compound	space group	case	method	remark	result	experiment
Cd₄SSeTe₂	I4̄	neutral Cd vacancy (V_Cd)	r2SCAN+rVV10	-	total magnetic moment difference (cell with one vacancy minus perfect cell) 0.00 μ_B	-
CuGaHg₂Te₄	I4̄	-	HSE06	-	calculated min. direct gap 0.55 eV; bandgap calculated with spin–orbit coupling (SOC) 0.28 eV	-
Ga2TiO5	Cmcm	-	r²SCAN	-	B_0 188 GPa	-
S₃TeTl₂	Pnma	-	r²SCAN	-	magnetic moment per atom 0.00 Bohr magnetons per atom	-
HgNa₂O₂	I4/mmm	(1 1 0)-oriented surface	r²SCAN	-	surface formation energy 0.32 J/m2	-
OScTi	P4/nmm	-	r²SCAN	-	largest atomic magnetic moment 0.60 μ_B; J_s 0.00 T; modulus of the electron spin polarization P(E_F) 0.00 %; min(E_non-FM) − E_FM -34 meV per magnetic atom	-
Ti4Co4Ge7	I4/mmm	-	PBEsol	-	average volume per atom 13.5 Å³ per atom	-
rhombohedral tetraaluminium tricarbide	-	-	r²SCAN	-	magnetic moment per atom 0.00 Bohr magnetons per atom	-
V4C	I41/amd	interstitial B	r²SCAN	-	interstitial boron binding energy -0.19 eV; volume change on inserting one B atom 5.4 Å^3; ΔM_tot of the cell on adding one B atom 0.00 μ_B	-
BiCu₃Te₃	R3̄	-	HSE06 with spin-orbit coupling where it matters, at 300 K	-	hole density-of-states effective mass (HSE06) 0.29 m_0	-
O₃₂PbSi₈Zn₁₅	P1	-	r2SCANh	-	bandgap calculated with spin–orbit coupling (SOC) 3.44 eV; calculated density 4.51 g/cm^3; decomposition energy (negative if stable) 40 meV per atom	-
Hf₃MgN	Pm3̄m	(1 1 0)-oriented surface	r²SCAN	-	workfunction 3.58 eV	-
BiGeTe₃	P3̄1m	-	HSE06+D3	-	average volume per atom 31.3 Å³ per atom	-
yttrium monoaluminate	Pnma	(1 2 0)-oriented surface	r2SCAN+rVV10	-	surface formation energy 2.07 J/m2	-
CuLaSTe	P2₁/c	(1 1 1̄)-oriented surface	r²SCAN	-	surface formation energy 0.49 J/m2	-
MoNb₅	C2/m	-	r²SCAN	-	average volume per atom 17.5 Å³ per atom	-
Ag2HgSiSe4	Pmn21	-	r²SCAN	-	average volume per atom 25.8 Å³ per atom	-
MnO₄V	C2/c	-	r2SCAN+U	-	average volume per atom 12.2 Å³ per atom	-
Gd₃InO	Pm3̄m	(1 0 0)-oriented surface	RPBE	on the GdIn side of (100), next to Gd	final-state energy E_FS for N₂ dissociation (adjacent fragments, RPBE) -2.26 eV	-
Ba3ZnNb2O9	P-3m1	-	PBE0	-	calculated band-gap energy 5.19 eV	-
magnesium dicarbide	P4₂/mnm	-	r2SCAN+rVV10	-	calculated density 2.12 g/cm^3; decomposition energy (negative if stable) 313 meV per atom; atomization energy per atom 5.43 eV per atom	density = 2.07 g/cm³ (tetragonal)
GeMoSc	Pnma	-	r²SCAN	-	elongation of the equilibrium morphology 1.02; ECS flatness 1.14; largest {hkl} Wulff area fraction 27 %; Wulff-averaged surface energy 1.90 J/m2; energy of formation for a particle 5 nanometres in size -0.347 eV per atom; equilibrium crystal shape (ECS) sphericity Ψ 0.94	-
AlBeTa₄	P4/mcc	(1 0 0)-oriented surface	r²SCAN	-	F adsorption energy (r2SCAN) -2.226 eV	-
AsNb₃Te₃	P6₃/m	-	r2SCAN+rVV10	-	calculated density 7.27 g/cm^3; decomposition energy (negative if stable) -11 meV per atom; atomization energy per atom 5.05 eV per atom; density of states at the Fermi level 0.33 per eV per atom	-
GaN₃Zr₄	P6₃/mmc	-	HSE06	-	calculated band-gap energy 0.00 eV	-
BCa₂N₃Sr	P4/mmm	-	r²SCAN	-	calculated density 3.31 g/cm^3; decomposition energy (negative if stable) 44 meV per atom; atomization energy per atom 4.96 eV per atom	-
Pt₃SiY₄	Pm	-	r²SCAN	-	ΔE_f -1.21 eV per atom	-
BrI₂K₃	P3̄m1	-	G0W0 with the Bethe-Salpeter equation (from r2SCAN)	-	calculated G0W0+BSE optical gap 5.86 eV; G0W0-BSE energy of the first direct exciton 5.86 eV; calculated E_b of the optical-gap exciton 0.64 eV	-
Ag₂Ba₂Te₃	C2/m	-	an optimally tuned hybrid with spin-orbit coupling	-	calculated band-gap energy 2.21 eV	-
Cd₃MgTe₄	Amm2	Cd interstitial (Cdᵢ)	r2SCAN+rVV10	-	interstitial cadmium binding energy -1.92 eV; volume change on inserting one Cd atom 24.9 Å^3; ΔM_tot of the cell on adding one Cd atom 0.00 μ_B	-
Ag₂CdSe₄Si	I4̄2m	-	HSE06+D3	-	calculated band-gap energy 1.49 eV	-
SiW	P2₁3	(2 1 0)-oriented surface	r²SCAN	-	workfunction 4.64 eV	-